Calculated properties

Task: estimate the r2SCAN+rVV10 result for a slab of AlN(0001) passivated with OH on ¾ of its uppermost Al atoms and H$_{2}$O on the remaining ¼, at an added HCl coverage of 6.0 per nm² (1.00 nm² cell) (remark: a rebuilt layer, which a real surface needn't reach; the polar slab has an unscreened field; the starting surface has a lower form).
Answer: number of broken back bonds in the cell 9

Q: What does r2SCAN+rVV10 give for pristine GaAs(110) after adsorption of 4.4 HCl/nm² (1.35 nm² cell)?
A: The number of broken back bonds in the cell is 0.

Task: estimate the r2SCAN+rVV10 result for initially bare 4H-SiC(11$\bar{2}$0) after adsorption of 18.6 H per nm² (1.07 nm² cell) (remark: a rebuilt layer, which a real surface needn't reach).
Answer: number of broken back bonds in the cell 3

Q: What does r2SCAN+rVV10 give for S-adsorbed Mo(211) (θ = 1.0 S/nm², initially adsorbate-free surface) (0.97 nm² cell) (remark: r2SCAN+rVV10's magnetism here may be an artefact)?
A: The number of broken back bonds in the cell is 0.

Q: What does r2SCAN+rVV10 give for β-Si$_{3}$N$_{4}$(10$\bar{1}$0) (4.5 NH$_{2}$/nm², 4.5 NH/nm²) after Br substitution of 3.0 NH$_{2}$/nm² (1.32 nm² cell)?
A: The number of broken back bonds in the cell is 0.

Task: estimate the r2SCAN+rVV10 result for restructured fluorinated hexagonal La$_{2}$O$_{3}$(0001) bearing F, with 0.8 O per nm² each replaced by 2 F (1.20 nm² cell).
Answer: number of broken back bonds in the cell 0

Q: What does r2SCAN+rVV10 give for originally adsorbate-free NiSi(010) (space group setting Pnma, shortest cell edge b) after an uptake of 7.1 O atoms/nm² (1.13 nm² cell) (remark: a rebuilt layer, which a real surface needn't reach; the starting surface has a lower form)?
A: The number of broken back bonds in the cell is 33.

Task: estimate the r2SCAN+rVV10 result for O-covered InP(110) at a coverage of 24.5 O atoms/nm², starting from the clean surface (1.47 nm² cell) (remark: a rebuilt layer, which a real surface needn't reach).
Answer: number of broken back bonds in the cell 30

Task: estimate the r2SCAN+rVV10 result for initially bare anatase TiO2(001), after replacing 10.9 O per nm² by 2 F each (1.28 nm² cell) (remark: a rebuilt layer, which a real surface needn't reach; the starting surface has a lower form).
Answer: number of broken back bonds in the cell 1

Q: What does r2SCAN+rVV10 give for S-adsorbed Ag(111) (θ = 10.4 S/nm², initially adsorbate-free surface) (0.86 nm² cell) (remark: a rebuilt layer, which a real surface needn't reach)?
A: The number of broken back bonds in the cell is 45.

Q: What does r2SCAN+rVV10 give for Cl-adsorbed Pd(111) (θ = 1.3 Cl/nm², initially adsorbate-free surface) (0.79 nm² cell) (remark: its electronic state is in doubt; r2SCAN+rVV10's magnetism here may be an artefact)?
A: The number of broken back bonds in the cell is 0.

Q: What does r2SCAN+rVV10 give for initially bare rutile SnO2(110), after replacing 3.1 O per nm² by S (1.29 nm² cell) (remark: sensitive to the slab's thickness)?
A: The number of broken back bonds in the cell is 0.

Task: estimate the r2SCAN+rVV10 result for hydroxylated monoclinic ZrO2(001), with 7.5 bridging OH per nm², after adsorbing 0.9 HCl per nm² (1.07 nm² cell).
Answer: number of broken back bonds in the cell 0

Q: What does r2SCAN+rVV10 give for a rearranged form of hydroxylated tetragonal SrTiO3(001), SrO-ended, with OH that bridge two Sr and lattice OH, after replacing 1.7 OH per nm² by Br (1.21 nm² cell)?
A: The number of broken back bonds in the cell is 0.

Q: What does r2SCAN+rVV10 give for H-covered ZrN(100) at a coverage of 2.4 H atoms/nm², starting from the clean surface (0.84 nm² cell)?
A: The number of broken back bonds in the cell is 0.

Task: estimate the r2SCAN+rVV10 result for initially bare NbN(100), after replacing 2.6 N per nm² by 3 F each (0.78 nm² cell).
Answer: number of broken back bonds in the cell 0